GST-124 (GeSb₂Te₄) [R3m, #160] | r2SCAN | electron mass in the lightest direction: 0.15 mₑ | electron mass in the heaviest direction: 0.94 mₑ | density-of-states mass of the electrons: 1.56 mₑ | electrons' distance to the next band at their edge: 0.00 eV | electrons' least distance to the next band, among the states near their edge: 0.00 eV | hole mass in the lightest direction: 0.12 mₑ
Li2Ba3CuAs3 [P-6m2] | PBE | electron mass in the lightest direction: 0.13 mₑ | electron mass in the heaviest direction: 0.15 mₑ | density-of-states mass of the electrons: 0.11 mₑ | electrons' distance to the next band at their edge: 0.40 eV | electrons' least distance to the next band, among the states near their edge: 0.32 eV | hole mass in the lightest direction: 0.28 mₑ
NaNbO₂ [P6₃/mmc, #194] | a calculation of effective masses (r2SCAN on HSE06's structure, without spin-orbit coupling) | electron mass in the lightest direction: 1.09 mₑ | electron mass in the heaviest direction: 1.64 mₑ | density-of-states mass of the electrons: 4.19 mₑ | electrons' distance to the next band at their edge: 0.37 eV | electrons' least distance to the next band, among the states near their edge: 0.09 eV | mean hole mass: 0.72 mₑ
CuGa₂Si₂As₅ [C2, #5] | r2SCAN | electron mass in the lightest direction: 0.14 mₑ | electron mass in the heaviest direction: 0.27 mₑ | density-of-states mass of the electrons: 0.72 mₑ | electrons' distance to the next band at their edge: 1.21 eV | electrons' least distance to the next band, among the states near their edge: 0.42 eV | distance from the electrons' edge to the other spin's: 0.00 eV
InI [Cmcm] | r2SCAN | electron mass in the lightest direction: 0.18 mₑ | electron mass in the heaviest direction: 0.53 mₑ | density-of-states mass of the electrons: 0.44 mₑ | electrons' distance to the next band at their edge: 0.94 eV | electrons' least distance to the next band, among the states near their edge: 0.77 eV | distance from the electrons' edge to the other spin's: 0.00 eV
LuMgAlC₂ [P3m1, #156] | r2SCAN | electron mass in the lightest direction: 0.25 mₑ | electron mass in the heaviest direction: 6.51 mₑ | density-of-states mass of the electrons: 2.33 mₑ | electrons' distance to the next band at their edge: 3.74 eV | electrons' least distance to the next band, among the states near their edge: 2.02 eV | hole mass in the lightest direction: 0.23 mₑ
LaMg₂I₇ [C2/m, #12] | r2SCAN+rVV10 | electron mass in the lightest direction: 0.83 mₑ | density-of-states mass of the electrons: 1.62 mₑ | electrons' distance to the next band at their edge: 0.13 eV | electrons' least distance to the next band, among the states near their edge: 0.12 eV | distance from the electrons' edge to the other spin's: 0.00 eV | hole mass in the lightest direction: 0.89 mₑ
Ca₂ThP₂Br₂ [R3̄m, #166] | r2SCAN+rVV10 | electron mass in the lightest direction: 0.50 mₑ | electron mass in the heaviest direction: 14.2 mₑ | density-of-states mass of the electrons: 2.72 mₑ | electrons' distance to the next band at their edge: 1.42 eV | electrons' least distance to the next band, among the states near their edge: 1.31 eV | distance from the electrons' edge to the other spin's: 0.00 eV